crystal & space group & case & functional & volume [Å³/atom] \\
\hline
V$_2$TiSiC$_4$ & P3m1 & ε_[0001] = +0.75%, uniaxial & WC & 11 \\